DFT results

compound	system	functional	substitution energy [eV]
eulytite (bismuth orthosilicate)	Sb_Bi, 1 out of 8	SevenNet-0 (machine-learned potential)	0.02